DFT results

Task: estimate the HSE06 hybrid DFT result for argon in an interstitial position (Ar_i) in B-tantalum(V) oxide (chemical potentials referenced to the elemental phases) (remark: a lower state may be missing; the guest may have taken a host atom's site; not checked against measurements).
Answer: ΔE_f(q = +3) with the Fermi energy at the VBM 0.03 eV